Computed values

At the DFT-PBEsol level, a (110)-oriented surface of Nb-V-Fe compound NbV4Fe5 (P4/mmm) (5.9 Å film) shows a work function of 4.68 eV.
At the DFT (r2SCAN) level, a (001)-oriented surface of Sr-Ag compound Sr4Ag (I4/m) (6.0 Å film) shows a work function of 2.77 eV.